Calculated properties

Within r2SCAN+U+rVV10, beta-PbO₂ [P4₂/mnm, tetragonal] is found to have a density of 9.49 g/cm³ and a states at Fermi level of 0.042 per eV per atom. When it is measured, the density is 9640 kg/m³, or 9.64 g/cm³ (298 K).
Within r2SCAN, triclinic Sn₂Ge₂O₇ [P-1, triclinic] is found to have a density of 5.48 g/cm³, an energy above competing phases of 88 meV/atom and a cohesive energy of 4.78 eV/atom.